Calculated properties

At the LAK + Landauer transport level, the Σ37 (610)[001] symmetric tilt grain boundary in fcc Ir (remark: the same calculation in r2SCAN missed its lab check) shows an areal resistance of 0.505 fΩ m², an average electron reflection coefficient of 50.2 % and an area-normalized Landauer conductance of 0.9954 ×10¹⁵ S/m². According to rev-vdW-DF2, Ru in place of one Al atom 2.7 Å below the Al-terminated γ-TiAl(110) surface (indices of the four-atom cell) (remark: this method missed its lab check on pure metals) has a substitution energy of Ru for Al relative to bulk Ru and bulk Al of -0.16 eV and an E_segr from a like site at 5.5 Å depth to this site (negative if exothermic) of 0.02 eV. According to r2SCAN ΔSCF on r2SCAN+rVV10 geometries, a C atom (in C6H15O3Si; bonded to 3 H and C; one of 3 alike) of reacted Si(OEt)4 (split into C6H15O3Si (on W) and C2H5O (on W)) on clean W(110) surface (coverage 0.88 per nm²) (remark: not checked against measurements; other products may be lower) has a core-level C 1s binding-energy shift (relative to C bonded to 3 H and C in gaseous Si(OEt)4, after adding the adsorbate-free surface's work function) of -0.60 eV, an initial-state part of the C 1s shift (relative to C bonded to 3 H and C in gaseous Si(OEt)4, after adding the adsorbate-free surface's work function) of 1.44 eV and a final-state (screening) part of the C 1s shift (relative to C bonded to 3 H and C in gaseous Si(OEt)4, after adding the adsorbate-free surface's work function) of -2.04 eV. At the HSE06 on r2SCAN geometries level, a Zn atom (bonded to 5 O; 2.49 Å from the defect) at interstitial H (charge +1; as a hydroxyl; nearest metals Ga at 2.3 Å, Zn at 2.5 Å, Zn at 2.5 Å, In at 2.6 Å and Zn at 2.7 Å) in a-InGaZnO4 (remark: such values missed their lab check; a learned potential made the glass) shows a ⁶⁷Zn quadrupole coupling C_Q (eQV_zz/h) of 22.8 MHz. According to LC-ωPBE-D3(BJ)/SMD//B3LYP-D4, Ge-H scission by HF (aq., GeH(SiH3)2-H cluster for SiGe) (3 further explicit waters, etchant at 1 mol/L, direct path with no adduct) (remark: this method missed its lab check; the change with temperature is unreliable; ωB97M-V's barriers for Ge and SiGe are far above those from measured etch rates) has a decadic logarithm of the Eyring–Polanyi rate per bond in s⁻¹ at 80 °C with etchant at 1 mol dm⁻³ of -10.8. At the r2SCAN+rVV10 level, a free-standing (100) slab of monoclinic (P21/c) ZrO2 with 2 cation layers (bare) (remark: not checked against measurements; the k-mesh can miss a band edge) shows an electron affinity from the bulk CBM, averaged over both surfaces of 3.34 eV. At the scalar-relativistic Hartree-Fock level, an isolated pair of neutral Sr and Cs atoms (lowest electronic state found, head-on collision, by centre-of-mass energy) (remark: not checked against measurements) shows a classical turning point at 1000 eV of 0.708 Å and a classical turning point at 3000 eV of 0.499 Å. At the rev-vdW-DF2//r2SCAN+rVV10 level, the ligand transfer F* + Hacac → acac* + HF, which hands acac to a top Si atom (originally bonded to 3 O and 1 F) on amorphous SiO2 with 4.1 F per nm² (1.45 nm² cell) (remark: r2SCAN+rVV10 missed its lab check on barriers; a higher saddle may lie on the way; one patch of a glass that a learned potential made) shows an activation energy from the adsorbed state of 1.08 eV, a ΔE_TS (relative to the separated reactants) of 0.51 eV, a reverse barrier from the adsorbed products of 0.17 eV and an overall barrier including desorption (largest rise from any state to a later one) of 1.12 eV. At the r2SCAN+rVV10//rev-vdW-DF2 level, cyclo[CH2CH2CH2CH2CH2] adsorbed on Si-terminated TaSi2(10-12) (remark: the same calculation in rev-vdW-DF2 missed its lab check on binding energies) shows a G_ads (harmonic), 10 Pa, 200 °C of 0.69 eV, a G_ads (harmonic), 10 Pa, 300 °C of 0.92 eV and a G_ads (harmonic), 10 Pa, 400 °C of 1.14 eV. At the a collision-limit estimate on PBE0-D3(BJ) level, the gas-phase reaction Ag(dmamp) → Ag + dmamp (dmamp: 1-dimethylamino-2-methyl-2-propoxo) (remark: not checked against measurements) shows a log10 of an upper bound on the high-pressure rate constant in s⁻¹ at 200 °C of -3.4, a log10 of an upper bound on the high-pressure rate constant in s⁻¹ at 300 °C of 0.2 and a log10 of an upper bound on the high-pressure rate constant in s⁻¹ at 400 °C of 2.7. According to ωB97M-V//ωB97X-D3(BJ), gaseous CH2Br2 (name: dibromomethane) (remark: not checked against measurements) has an adiabatic IE with rearrangement upon ionization of 10.07 eV and an AEA (anion consists of loosely bound fragments) of 0.86 eV. At the HSE06 ΔSCF on r2SCAN geometries level, Sc substituting for Hf (Sc_Hf) in ordered Hf0.5Zr0.5O2 in Pc (polar orthorhombic phase, Hf and Zr in alternate (001) planes, charge -1, atom: Zr with 7 O at 2.01 to 2.28 Å, 3.7 Å from the defect) (remark: such values missed their lab check, which had only other elements) shows a Zr 3d core-level shift (CLS) referenced to the ideal bulk crystal of -0.23 eV. According to vdW-DF2, SiH2 on clean Ru(0001) (coverage 0.99 per nm², reacted: split into SiH (on Ru) and H (on Ru), 1 Si-H bond opened) (remark: the same calculation in r2SCAN+rVV10 missed its lab check; other products may be lower) has a reactive adsorption energy relative to the gas-phase molecule (negative = exothermic) of -3.61 eV. At the a collision-limit estimate on CCSD(T)//PBE0-D3(BJ) level, the gas-phase reaction [ZnCl(SMe)]2 → 2 ZnCl(SMe) (remark: not checked against measurements) shows a log10 of an upper bound on the high-pressure rate constant in s⁻¹ at 200 °C of 4.3, a log10 of an upper bound on the high-pressure rate constant in s⁻¹ at 300 °C of 6.9 and a log10 of an upper bound on the high-pressure rate constant in s⁻¹ at 400 °C of 8.8. According to r2SCAN+rVV10//rev-vdW-DF2, RhH in Fm-3m (remark: not checked against measurements) has an enthalpy of formation at 298 K from solid Rh and H2 gas at 1 bar (harmonic approximation) of -0.004 eV per atom. At the LAK ΔSCF on r2SCAN geometries level, an O atom (of a hydroxyl; neighbours Zn at 1.96 Å (which has 4 O), In at 2.20 Å (4 O), In at 2.23 Å (6 O); H at 0.992 Å; 0.99 Å from the defect) at interstitial H (charge -1; as a hydroxyl; nearest metals Zn at 2.5 Å, Ga at 2.6 Å, In at 2.8 Å, In at 2.9 Å and In at 3.0 Å) in amorphous multicomponent oxide with In, Ga and Zn cations in a mole ratio of 2:3:1 (remark: a learned potential made the glass; metals trap two of the electrons, and in HSE06 such forms are almost never as stable as charge +1; includes a lasting rearrangement of the glass; without the cell's charged background, about 0.2 eV higher per unit of positive charge) shows an O 1s core-level shift (CLS) from the mean O binding energy in the pristine film of 0.39 eV. At the harmonic transition-state theory on rev-vdW-DF2 level, *CH3CH2OH → *CH3CH2O + *H over Mo(110) (remark: this method missed its lab check on barriers) shows a log10 of the forward rate constant in s⁻¹ at 200 °C of 12.0, a log10 of the forward rate constant in s⁻¹ at 300 °C of 12.2, a log10 of the forward rate constant in s⁻¹ at 400 °C of 12.3, a log₁₀(k_−1/s⁻¹), reverse step, per site with θ = 1 for each reacting adsorbate, T = 300 °C of -2.4 and a log10 of the reactive sticking coefficient at 300 °C of 0.0. According to PW6B95-D3(BJ)//ωB97X-D3(BJ), the formation of MoH(SiH3)I4 from MoI4 and SiH4 by gas-phase oxidative addition (remark: the same calculation in ωB97M-V missed its lab check on transition metals' reaction enthalpies; a species has a lower, rearranged form) has a ΔH_r(T = 298 K) of 129.6 kJ mol⁻¹. At the LAK on r2SCAN geometries level, an O atom (bonded to 4 In; 3.22 Å from the defect) at an O vacancy (charge 0; the missing O was bonded to 3 In; nearest metals In at 1.5 Å, In at 1.8 Å, In at 3.0 Å, In at 3.6 Å and In at 3.7 Å) in a-In2O3 (remark: such values missed their lab check; a learned potential made the glass) shows an electric quadrupole coupling constant C_Q of the O-17 nucleus of -1.79 MHz. According to DFT-PBEsol, C migration by the vacancy mechanism in rock-salt TiN in Fm-3m (path: the lowest for long-range travel, on N's site, paired with a vacancy of N) (remark: a rival form or path lies close; not checked against measurements) has a ΔP_min, lowest principal value of the transition-state elastic dipole tensor less the orientational average of the ground-state one (P > 0 for expansion) of -8.8 eV, a middle eigenvalue of ΔP = P_saddle − ⟨P_ground state⟩, with ⟨ ⟩ the average over orientations (positive for lattice expansion) of 6.1 eV and a largest principal value of the saddle-point elastic dipole tensor relative to the orientationally averaged ground-state dipole tensor (positive for lattice expansion) of 25.5 eV. At the r2SCAN-D4//ωB97X-D3(BJ) level, the gas-phase dissociative ionization e⁻ + BCl2(NHtBu) → BCl(NHtBu) + Cl⁺ + 2 e⁻ (remark: not checked against measurements) shows a thermochemical reaction threshold ΔE(0 K) of 17.97 eV. According to DFT-HSE06, interstitial B in beta-MoSi2 in P6222 (remark: a lower state may be missing; a further charge may be stable; this method missed its lab check) has a highest stable charge q of 3 e. According to DFT-HSE06, free-standing 2H-MoTe2 monolayer with In at the Te site has a favoured charge state q for E_F in the middle of the gap of 0.00 e, a highest accessible stable charge state q of 1 e and a minimum stable charge state of -1 e. According to HSE06 on r2SCAN+rVV10 geometries, a 5-layer stack of BN in Ab Ca Bc Ca Ac stacking (sites lettered from the bottom, anions in capitals) (remark: not checked against measurements) has a highest valence-band energy minus the top-side vacuum energy, at 0.98 of the way from the Γ point to the K point of -6.556 eV, a projected weight of the highest-energy valence band state on layer 1 from the bottom of 0.00 %, a projected weight of the highest-energy valence band state on layer 2 from the bottom of 4 %, a projected weight of the highest-energy valence band state on layer 3 from the bottom of 93 %, a projected weight of the highest-energy valence band state on layer 4 from the bottom of 3 % and a projected weight of the highest-energy valence band state on layer 5 from the bottom of 0.00 %.